Simulation summary

HfNbSi2C4 (P3m1) by r2SCAN-L -> ΔHf -0.09 eV/atom
Hf2W (C2/m) by HSE06 -> ΔHf 0.10 eV/atom
Ti6RhPd (Pm-3) by OFR2 -> ΔHf -0.37 eV/atom
FrCsPtH2 (P4/mmm) by r2SCAN -> ΔHf -0.37 eV/atom
WSn2S6 (R-3) by rVV10 -> ΔHf -0.54 eV/atom
Ga2Al2NSb3 (C2) by PBEsol -> ΔHf -0.18 eV/atom
Ta3SiC (Cmcm) by HSE06 -> ΔHf -0.75 eV/atom
BaWO3 (Pm-3m) by RPA@r2SCAN (remark: doubtful: it includes the strain energy of another functional's geometry) -> ΔHf -2.54 eV/atom
NbNiPd (Pmmn) by PET-OMat-S (machine-learned potential) -> ΔHf -0.30 eV/atom
CrNi6Al (P4/mmm) by MS0 (remark: doubtful) -> ΔHf -0.22 eV/atom
W3ReO12 (I4mm) by LDA -> ΔHf -2.38 eV/atom
anti-K2NiF4-type Ca4Bi2O by r2SCAN -> ΔHf -1.74 eV/atom